Simulation summary

formula & case & method & remark & result \\
\hline
CH$_3$CH$_2$CH$_2$CH adsorbate on Al/Cu-terminated θ-phase CuAl$_2$(101) & - & RPBE//rev-vdW-DF2 & the same calculation in rev-vdW-DF2 missed its lab check & formation energy (against CH4(g) and H2(g)) 3.99 eV \\
Ga vacancy near the interface of Al$_2$O$_3$ on In$_{0.5}$Ga$_{0.5}$As(001) with As surface termination & 2.4 Å into the In0.5Ga0.5As from interface 2, the lower As-terminated (001) face of In0.5Ga0.5As against Al2O3, at a site bonded to 4 As, Fermi level at the VBM of In0.5Ga0.5As, against α-Ga & r2SCAN & one site in one model; the defect moves or rebonds away from this site; not checked against measurements & formation energy (charge +1) 1.40 eV; formation energy (charge 0) 2.24 eV \\
AlH(CH$_3$O)/D0_23-ZrAl$_3$(110) (Al-terminated) & - & rev-vdW-DF2 & this method missed its lab check & formation energy (against Al(s), CH4(g), H2O(g) and H2(g)) -0.86 eV \\
O adatom on Ir(111) precovered with 3.9 CO per nm² & surface cell area 1.03 nm² & rev-vdW-DF2 & this method missed its lab check on clean surfaces & formation energy (against H2O(g) and H2(g)) 0.45 eV; change in adsorption energy from the clean surface (positive if weaker) 0.01 eV \\
MoCl* on Mo$_3$Si(110) (Si-terminated) with 5.9 O per nm² pre-adsorbed & surface cell area 1.35 nm² & r2SCAN+rVV10//rev-vdW-DF2 & the same calculation in rev-vdW-DF2 missed its lab check on clean surfaces & formation energy (against Mo(s), HCl(g) and H2(g)) -1.08 eV; change in adsorption energy from the clean surface (positive if weaker) -0.27 eV \\
silicon vacancy near the interface between SiO$_2$ and Si$_{0.75}$Ge$_{0.25}$(001) strained to the Si lattice & 2.2 Å from interface 1 toward the Si$_{0.75}$Ge$_{0.25}$ interior, site neighbours 1 Ge + 3 Si, Fermi level at the valence-band edge of Si$_{0.75}$Ge$_{0.25}$, relative to elemental Si & HSE06 & one site in one model; includes a wider rearrangement of the stack; not checked against measurements & formation energy (charge 0) 1.90 eV \\
CH$_3$CHCHCH$_2$ on the (100) surface of rhodium & - & r2SCAN+rVV10//rev-vdW-DF2 & the same calculation in rev-vdW-DF2 missed its lab check & formation energy (against CH4(g) and H2(g)) 2.10 eV \\
RhCl(CO) adsorbed on Si-terminated MnP-type RhSi(011) (axes b < a < c) precovered with 15.2 Si per nm² & surface cell area 1.58 nm² & optB88-vdW//rev-vdW-DF2 & the same calculation in rev-vdW-DF2 missed its lab check on clean surfaces; an adsorbed state may be short-lived & formation energy (against Rh(s), CH4(g), H2O(g), HCl(g) and H2(g)) -0.32 eV \\
C$_2$H$_5$ on Al/Ru-terminated RuAl(110) & - & r2SCAN+rVV10//rev-vdW-DF2 & the same calculation in rev-vdW-DF2 missed its lab check; the slab's lower magnetic state isn't used & formation energy (against CH4(g) and H2(g)) 0.74 eV \\
interstitial H near the interface of SiO2 on GaN(1-100) & 2.9 Å into the amorphous SiO2 from interface 2, bonded to 1 O at charge +1, bonded to 2 Ga at charge -1, Fermi level at the VBM of GaN, against H2 molecules & HISS & one site in one model; its depth differs with its charge; not checked against measurements & formation energy (charge +1) -3.05 eV; formation energy (charge -1) 5.20 eV \\
interstitial hydrogen near the interface between amorphous Al$_2$O$_3$ and bixbyite In$_2$O$_3$(001) & 2.1 Å into the bixbyite In2O3 from interface 1, bonded to 1 O at charge +1, bonded to 1 In at charge -1, Fermi level at the VBM of bixbyite In2O3, against H2 molecules & HISS & one site in one model; not converged with the cell's size; not checked against measurements & formation energy (charge -1) 5.28 eV \\
Al(N(CH3)2)3Cl adsorbed on Al/Cu-terminated η2-CuAl(001) (axes b < c < a) & - & r2SCAN+rVV10//rev-vdW-DF2 & the same calculation in rev-vdW-DF2 missed its lab check & formation energy (against Al(s), CH4(g), NH3(g), HCl(g) and H2(g)) 0.21 eV \\
SiH3SiH2 adsorbed on Si-terminated NiSi2(111) precovered with 8.7 Cl per nm² & 1.15 nm² cell & RPBE//rev-vdW-DF2 & the same calculation in rev-vdW-DF2 missed its lab check on clean surfaces; the surface itself rearranges; the layer rearranges into a higher form than its reference, and a lower one may exist & formation energy (against SiH4(g) and H2(g)) 1.99 eV; change in adsorption energy from the clean surface (positive if weaker) 2.13 eV \\
CH$_2$OH(ads) on Ru(0001) at a preadsorbed p-cymene coverage of 0.6 nm⁻² & 1.59 nm² cell, cymene: p-cymene & RPBE//rev-vdW-DF2 & the same calculation in rev-vdW-DF2 missed its lab check on clean surfaces & formation energy (against CH4(g), H2O(g) and H2(g)) 1.79 eV \\
interstitial C defect in the near-interface region of a SiO$_2$/4H-SiC(11$\bar{2}$0) stack & 0.7 Å into the 4H-SiC from interface 2, bonded to 1 C + 3 Si at charge +2, bonded to 1 C + 3 Si at charge -2, Fermi level at the VBM of 4H-SiC, against graphite & HISS & one site in one model; its depth differs with its charge; not checked against measurements & formation energy (charge +1) 0.07 eV \\
F on O's site in amorphous In-Ga oxide (In:Ga = 1:1) & at an O site originally bonded to Ga at 1.83 Å, In at 2.09 Å, In at 2.10 Å, Fermi level at the conduction band minimum, against ½F2 and ½O2 & r2SCAN & a learned potential made the glass; not checked against measurements; one site in one model; includes a lasting rearrangement of the glass & formation energy (charge +1) -1.21 eV \\
F_O in a-InGaZnO$_4$ (cooling rate 270 K/ps) & mean over sites, Fermi level at the conduction band minimum, against ½F$_2$ and ½O$_2$ & DD-PBE0 & a learned potential made the glass; not checked against measurements & formation energy (charge +1) -0.40 eV \\
AlH(CH$_3$) adsorbed on the CH$_2$CHCH$_2$-precovered (3.2 nm⁻²), Al/Ni-terminated NiAl(110) surface & surface cell area 0.94 nm² & rev-vdW-DF2 & this method missed its lab check on clean surfaces & formation energy (against Al(s) and CH4(g)) -0.60 eV; change in adsorption energy from the clean surface (positive if weaker) -0.11 eV \\
interstitial H near the interface of HfO2/SiO2 on Si(001) & 0.5 Å into the amorphous SiO2 from interface 4, the lower (001) face of Si against SiO2, bonded to 1 O at charge +1, bonded to 1 Si at charge -1, Fermi level at the VBM of Si, against H2 molecules & r2SCAN & one site in one model; its rebonding leaves an atom further out short of a bond; not checked against measurements & formation energy (charge 0) 1.42 eV \\
V_Al near the interface of coherently strained Al$_{0.5}$Ga$_{0.5}$N on GaN(0001) & 1.0 Å into the Al0.5Ga0.5N from interface 2, the N face, (000-1), of GaN against Al0.5Ga0.5N, at a site bonded to 4 N, Fermi level at the VBM of GaN, against fcc Al & HISS & one site in one model; the defect moves or rebonds away from this site; not converged with the cell's size; a hybrid's energy for a metal is a doubtful reference; not checked against measurements & formation energy (charge +4) 6.67 eV; formation energy (charge +3) 7.06 eV \\